First-principles data

When an O atom (neighbours In at 2.08 Å (which has 5 O), In at 2.09 Å (5 O), In at 2.13 Å (5 O); 2.63 Å from the defect) at an O vacancy holding one H (charge +1; as H on metal; the missing O was bonded to 3 In and 1 Zn; nearest metals In at 2.1 Å, In at 2.2 Å, In at 2.5 Å, Zn at 2.7 Å and In at 3.6 Å) in amorphous In-Zn oxide (In:Zn = 2:1) is calculated with LAK on r2SCAN geometries (remark: such values missed their lab check; a learned potential made the glass; includes a lasting rearrangement of the glass), the ¹⁷O QCC (C_Q) is 4.22 MHz and the quadrupole asymmetry parameter η is 0.36.

We ran DFT (r2SCAN) on an O atom (bonded to 2 In and 1 Ga; 3.06 Å from the defect) at an O vacancy (charge 0; the missing O was bonded to 2 In and 1 Ga; nearest metals In at 1.6 Å, Ga at 1.7 Å, In at 2.6 Å, In at 3.3 Å and In at 3.6 Å) in amorphous In-Ga oxide (In:Ga = 2:1) (remark: such values missed their lab check; a learned potential made the glass) and found that its ¹⁷O QCC (C_Q) is 4.80 MHz and its quadrupole asymmetry parameter η is 0.67.

When an O atom (bonded to 2 In and 2 Ga at 1.90 to 2.33 Å) in amorphous In-Ga oxide (In:Ga = 3:1) (defect-free, quenched sample 5) is calculated with DFT (r2SCAN) (remark: such values missed their lab check; a learned potential made the glass), the ¹⁷O QCC (C_Q) is -2.45 MHz and the quadrupole asymmetry parameter η is 0.49.

We ran LAK on r2SCAN geometries on an O atom (bonded to 1 In and 2 Ga; 3.33 Å from the defect) at an O vacancy (charge 0; the missing O was bonded to 2 In and 1 Ga; nearest metals Ga at 1.6 Å, In at 2.0 Å, In at 2.3 Å, In at 3.6 Å and In at 3.7 Å) in a-InGaO (In:Ga = 1:1) (remark: such values missed their lab check; a learned potential made the glass) and found that its ¹⁷O QCC (C_Q) is 5.56 MHz.

When an O atom (bonded to 2 In and 2 Ga; 3.29 Å from the defect) at an O vacancy holding one H (charge +1; as H on metal; the missing O was bonded to 1 In, 1 Ga and 2 Zn; nearest metals Zn at 1.9 Å, Zn at 1.9 Å, In at 2.2 Å, Ga at 2.5 Å and Ga at 3.6 Å) in amorphous 1:4:1 indium-gallium-zinc oxide is calculated with HSE06 on r2SCAN geometries (remark: such values missed their lab check; a learned potential made the glass), the ¹⁷O QCC (C_Q) is -2.52 MHz.

When an O atom (bonded to 1 In and 3 Zn at 1.90 to 2.16 Å) in a-InZnO (In:Zn = 1:3) (undefected host, quenched structure no. 7) is calculated with HSE06 on r2SCAN geometries (remark: such values missed their lab check; a learned potential made the glass), the ¹⁷O QCC (C_Q) is 3.69 MHz.

When an O atom (bonded to 3 In and 1 Ga; 2.48 Å from the defect) at an O vacancy holding one H (charge -1; as H on metal; the missing O was bonded to 1 In, 1 Ga and 1 Zn; nearest metals Ga at 1.5 Å, Zn at 1.7 Å, In at 2.3 Å, Zn at 3.0 Å and Zn at 3.3 Å) in amorphous InGaZnO4 of low density (5.24 g/cm³) is calculated with LAK on r2SCAN geometries (remark: such values missed their lab check; a learned potential made the glass; it may ionize in a larger cell; metals trap two of the electrons, and in HSE06 such forms are almost never as stable as charge +1), the ¹⁷O QCC (C_Q) is -3.21 MHz.

When an O atom (bonded to 1 Ga and 3 Zn; 2.68 Å from the defect) at interstitial H (charge -1; as a hydroxyl; nearest metals Ga at 2.4 Å, Zn at 2.6 Å, Zn at 2.7 Å, Zn at 2.8 Å and Zn at 2.8 Å) in a-GaZnO (Ga:Zn = 1:5) is calculated with DFT (r2SCAN) (remark: such values missed their lab check; a learned potential made the glass; metals trap two of the electrons, and in HSE06 such forms are almost never as stable as charge +1; includes a lasting rearrangement of the glass), the ¹⁷O QCC (C_Q) is 1.51 MHz and the quadrupole asymmetry parameter η is 0.43.

We ran DFT (r2SCAN) on an O atom (bonded to 4 In at 2.07 to 2.28 Å) in amorphous In-Ga-Zn oxide (In:Ga:Zn = 3:1:1) (defect-free, quenched sample 8) (remark: such values missed their lab check; a learned potential made the glass) and found that its ¹⁷O QCC (C_Q) is -2.86 MHz and its quadrupole asymmetry parameter η is 0.53.

When an O atom (bonded to 4 Zn; 3.18 Å from the defect) at an O vacancy holding one H (charge -1; as H on metal; the missing O was bonded to 2 In and 1 Ga; nearest metals In at 1.9 Å, Ga at 1.9 Å, In at 2.4 Å, Zn at 2.6 Å and Zn at 3.3 Å) in amorphous 2:1:3 indium-gallium-zinc oxide is calculated with DFT (r2SCAN) (remark: such values missed their lab check; a learned potential made the glass; it may ionize in a larger cell; metals trap two of the electrons, and in HSE06 such forms are almost never as stable as charge +1), the ¹⁷O QCC (C_Q) is -2.91 MHz and the quadrupole asymmetry parameter η is 0.76.

When an O atom (bonded to 2 In and 1 Zn; 2.03 Å from the defect) at interstitial H (charge -1; as a hydroxyl; nearest metals Zn at 2.4 Å, In at 2.5 Å, Zn at 2.7 Å, In at 2.9 Å and In at 3.0 Å) in amorphous In-Ga-Zn oxide (In:Ga:Zn = 2:1:2) is calculated with DFT (r2SCAN) (remark: such values missed their lab check; a learned potential made the glass; it may ionize in a larger cell; metals trap two of the electrons, and in HSE06 such forms are almost never as stable as charge +1), the ¹⁷O QCC (C_Q) is 5.26 MHz and the quadrupole asymmetry parameter η is 0.38.

When an O atom (bonded to 1 In and 3 Zn; 2.94 Å from the defect) at an O vacancy holding one H (charge +1; as H on metal; the missing O was bonded to 1 In and 3 Zn; nearest metals Zn at 1.7 Å, Zn at 2.0 Å, Zn at 2.3 Å, In at 2.8 Å and In at 3.1 Å) in a-InZnO (In:Zn = 1:2) is calculated with DFT (r2SCAN) (remark: such values missed their lab check; a learned potential made the glass; includes a lasting rearrangement of the glass), the ¹⁷O QCC (C_Q) is -1.55 MHz and the quadrupole asymmetry parameter η is 0.68.

We ran DFT (r2SCAN) on an O atom (bonded to 3 Ga and 1 Zn; 3.47 Å from the defect) at interstitial H (charge -1; as H on metal; nearest metals Zn at 1.7 Å, Ga at 1.7 Å, Zn at 2.5 Å, Ga at 2.9 Å and Ga at 3.1 Å) in a-GaZnO (Ga:Zn = 5:1) (remark: such values missed their lab check; a learned potential made the glass; usually not the lowest form at this charge) and found that its ¹⁷O QCC (C_Q) is 3.46 MHz and its quadrupole asymmetry parameter η is 0.73.

When an O atom (bonded to 1 Ga and 2 Zn; 3.22 Å from the defect) at an O vacancy holding one H (charge +1; as H on metal; the missing O was bonded to 1 Ga and 3 Zn; nearest metals Zn at 1.8 Å, Zn at 1.8 Å, Zn at 2.7 Å, Zn at 2.9 Å and Ga at 2.9 Å) in amorphous 1:3:6 indium-gallium-zinc oxide is calculated with HSE06 on r2SCAN geometries (remark: such values missed their lab check; a learned potential made the glass; includes a lasting rearrangement of the glass), the ¹⁷O QCC (C_Q) is 4.42 MHz.

We ran HSE06 on r2SCAN geometries on an O atom (bonded to 1 Ga and 3 Zn at 1.88 to 2.10 Å) in a-GaZnO (Ga:Zn = 1:1) (undefected host, quenched structure no. 4) (remark: such values missed their lab check; a learned potential made the glass) and found that its ¹⁷O QCC (C_Q) is 2.07 MHz.

We ran HSE06 on r2SCAN geometries on an O atom (bonded to 1 In and 2 Ga at 1.83 to 2.15 Å) in a-InGaO (In:Ga = 1:2) (undefected host, quenched structure no. 3) (remark: such values missed their lab check; a learned potential made the glass) and found that its ¹⁷O QCC (C_Q) is 6.17 MHz.